DFT results

Within BEEF-vdW, Hg substituting for Ga in Y2Co2Ga in C2/m (1 in 6) (remark: doubtful) is found to have a net spin magnetization integrated over the cell of 5.04 Bohr magnetons.
Mn replacing Ti (Mn$_\text{Ti}$) (next to 4 Ir, 4 Rh and 4 Ti) in IrRh$_2$Ti$_3$ in P4/mmm, #123 (1 in 12) was studied in r2SCAN meta-GGA (remark: doubtful), where its net spin magnetization integrated over the cell equals 2.486 Bohr magnetons.